Computed values

PBEsol+SOC predicts that AuNi₂Ge₄ in R-3m has a resistivity temperature coefficient α at 300 K of 0.35 % per K, an electrical resistivity at 77 K of 2.5 uOhm cm, an electrical resistivity ρ at 300 K of a 8 nm wire oriented along the most favourable of the three axes of 22 uOhm cm, a current-weighted electron mean free path at 300 K of 9.3 nm, a Drude scattering time τ at 300 K of 11 fs and an electronic part of the thermal conductivity at 300 K derived from the electrical resistivity via the W–F law of 53 W/(m K).
r²SCAN predicts that ZnTiB₂O₆ in P2₁/c has a root-mean-square displacement of Zn along one axis at 0 K of 0.045 Å, a root-mean-square displacement of Ti along one axis at 0 K of 0.039 Å, a root-mean-square displacement of B along one axis at 0 K of 0.052 Å and a root-mean-square displacement of O along one axis at 0 K of 0.054 Å.
r2SCAN+rVV10 gives ordered Bi₂Te₁.₅Se₁.₅ in Cm (at 300 K) a 50% quantile of the κL-weighted phonon frequency distribution of 21 1/cm and a 90% quantile of the κL-weighted phonon frequency distribution of 62 1/cm.
r2SCAN+U+rVV10 gives MnCs₃Br₅ in I4/mcm a rate of change of the top mode's frequency with pressure of 5.8 cm-1/GPa, a mode Grüneisen parameter of the highest-frequency phonon of 0.34, a minimum mode Grüneisen parameter for frequencies at or above 50 cm-1 of 0.31 and a modulus of volume elasticity of 14 GPa.